First-principles data

Calculations on SrAlB3O7 (space group Cmme) (at 300 K) with DFT (r2SCAN) yield a lattice thermal conductivity (κl) along [100] of 12 W/m-K, a phonon thermal conductivity along b of 12 W/m-K and a lattice thermal conductivity along the c axis of 12 W/m-K. Calculations on TiVO4 (space group No. 8) (evaluated at temperature T = 300 K) with r2SCAN+U yield a lattice thermal conductivity (κl) along [100] of 9.1 W/m-K, a phonon thermal conductivity along b of 14 W/m-K and a lattice thermal conductivity along the c axis of 15 W/m-K. Calculations on ZnMnTe2 (space group No. 115) (evaluated at temperature T = 300 K) with r2SCAN+rVV10 yield a lattice thermal conductivity (κl) along [100] of 10 W/m-K, a phonon thermal conductivity along b of 10 W/m-K and a lattice thermal conductivity along the c axis of 9.4 W/m-K. Calculations on Ge3O4 (space group No. 135) (evaluated at temperature T = 600 K) with DFT (r2SCAN) yield a lattice thermal conductivity (κl) along [100] of 3.5 W/m-K, a phonon thermal conductivity along b of 3.5 W/m-K and a lattice thermal conductivity along the c axis of 6.9 W/m-K. Calculations on InAlP2 (space group No. 115) (evaluated at temperature T = 600 K) with DFT (r2SCAN) yield a phonon thermal conductivity of 16 W/m-K, an isotopically pure κph of 16 W/m-K, a phonon thermal conductivity for a grain size of 100 nm of 8.0 W/m-K, a thermal diffusivity of the lattice of 9.2 mm²/s, a CV/V of 1.74 MJ/(m³ K) and an anharmonic linewidth/frequency (heat-capacity-weighted, %) of 1.3. With DFT (r2SCAN), we obtain for perovskite SmRhO3 (evaluated at temperature T = 300 K) a lattice thermal conductivity (κl) along [100] of 8.7 W/m-K, a phonon thermal conductivity along b of 6.6 W/m-K and a lattice thermal conductivity along the c axis of 7.0 W/m-K. With DFT (r2SCAN), we obtain for SrNb2O6 (space group C2/m) (at 300 K) a phonon thermal conductivity of 6.1 W/m-K, an isotopically pure κph of 6.1 W/m-K, a phonon thermal conductivity for a grain size of 100 nm of 4.2 W/m-K, a thermal diffusivity of the lattice of 2.8 mm²/s, a CV/V of 2.15 MJ/(m³ K) and an anharmonic linewidth/frequency (heat-capacity-weighted, %) of 2.2. With DFT (r2SCAN), we obtain for lithium metagermanate (space group No. 36) (evaluated at temperature T = 300 K) a phonon thermal conductivity of 13 W/m-K, an isotopically pure κph of 13 W/m-K, a phonon thermal conductivity for a grain size of 100 nm of 7.9 W/m-K, a thermal diffusivity of the lattice of 4.7 mm²/s, a CV/V of 2.78 MJ/(m³ K) and an anharmonic linewidth/frequency (heat-capacity-weighted, %) of 1.4. With DFT (r2SCAN), we obtain for Sr2SnN2 (space group No. 64) (evaluated at temperature T = 600 K) (remark: metallic, and in good metals electrons carry most of the heat; the lattice part leaves out scattering by electrons, so may be too high) a lattice thermal conductivity (κl) along [100] of 2.2 W/m-K, a phonon thermal conductivity along b of 1.9 W/m-K and a lattice thermal conductivity along the c axis of 1.5 W/m-K. With DFT (r2SCAN), we obtain for copper oxoselenite (space group No. 14) (evaluated at temperature T = 600 K) a lattice thermal conductivity (κl) along [100] of 2.0 W/m-K, a phonon thermal conductivity along b of 2.3 W/m-K and a lattice thermal conductivity along the c axis of 1.7 W/m-K. With r2SCAN+U, we obtain for CoCrWO6 (space group No. 102) (evaluated at temperature T = 600 K) a lattice thermal conductivity (κl) along [100] of 10 W/m-K, a phonon thermal conductivity along b of 10 W/m-K and a lattice thermal conductivity along the c axis of 11 W/m-K. With DFT (r2SCAN), we obtain for calcium magnesium diphosphate (space group No. 2) (evaluated at temperature T = 300 K) a lattice thermal conductivity (κl) along [100] of 2.2 W/m-K, a phonon thermal conductivity along b of 2.4 W/m-K and a lattice thermal conductivity along the c axis of 1.9 W/m-K.